{"formula": "C₂H₆Br₂SSe", "sg": "P2₁/c", "xc": "r2SCAN+rVV10 shifted to the HSE06 gap", "589 nm refractive index along an indicatrix axis inclined at 26° to a": 1.93, "refractive index for 589 nm light polarised parallel to the b-axis": 2.15, "refractive index at 15° from [001] at a wavelength of 589 nm": 2.52}